{"formula": "sudburyite (palladium monoantimonide)", "xc": "PBE", "D(E) averaged from about 0.2 eV below to about 0.2 eV above EF [states/eV per atom]": 0.476, "mean Fermi velocity ⟨vF⟩ [10⁵ m/s]": 7.649}
{"formula": "YAg2B2C", "sg": "I4/mmm", "case": "on the lattice of YNi2B2C", "xc": "PBE", "D(E) averaged from about 0.2 eV below to about 0.2 eV above EF [states/eV per atom]": 0.234}
{"formula": "CsCl-type ruthenium monosilicide", "xc": "r2SCAN", "D(E) averaged from about 0.2 eV below to about 0.2 eV above EF [states/eV per atom]": 0.101}
{"formula": "Zr2TiN3", "sg": "I4/mmm", "xc": "PBEsol", "D(E) averaged from about 0.2 eV below to about 0.2 eV above EF [states/eV per atom]": 0.371, "Hill-averaged shear modulus GH [GPa]": 165.6, "VRH Young's modulus [GPa]": 411.6, "elastic constant C11 [GPa]": 489.5, "elastic constant C12 [GPa]": 215.6, "elastic constant C13 [GPa]": 111.3}
{"formula": "rock-salt niobium(IV) carbide", "sg": "Fm-3m", "case": "at 2.5 GPa", "xc": "PBE", "D(E) averaged from about 0.2 eV below to about 0.2 eV above EF [states/eV per atom]": 0.377, "mean Fermi velocity ⟨vF⟩ [10⁵ m/s]": 7.872, "free-carrier plasma energy averaged over all directions [eV]": 7.360, "orientation-averaged ρλ product [10⁻¹⁶ Ω m²]": 7.229}
{"formula": "B2 HfRu", "sg": "Pm-3m", "xc": "LDA", "D(E) averaged from about 0.2 eV below to about 0.2 eV above EF [states/eV per atom]": 0.241, "mean Fermi velocity ⟨vF⟩ [10⁵ m/s]": 7.338, "Hill-averaged shear modulus GH [GPa]": 104.6, "VRH Young's modulus [GPa]": 272.0, "elastic constant C11 [GPa]": 415.7, "elastic constant C12 [GPa]": 133.1}
{"formula": "MoWTaP3", "sg": "P3m1", "xc": "r2SCAN", "D(E) averaged from about 0.2 eV below to about 0.2 eV above EF [states/eV per atom]": 0.425, "Hill-averaged shear modulus GH [GPa]": 140.2, "VRH Young's modulus [GPa]": 349.4, "elastic constant C11 [GPa]": 344.7, "elastic constant C12 [GPa]": 130.9, "elastic constant C13 [GPa]": 166.3}
{"formula": "Nb3Sb", "sg": "Pm-3n", "case": "-3.6% uniaxial strain along [001], other dimensions held", "xc": "vdW-DF2", "remark": "doubtful", "D(E) averaged from about 0.2 eV below to about 0.2 eV above EF [states/eV per atom]": 0.462}